{"formula": "chalcopyrite CuGaS₂", "xc": "GGA-PBE", "calculated direct gap Eg,dir [eV]": 0.680, "lab value": "band gap = 2.49 eV (chalcopyrite, direct)"}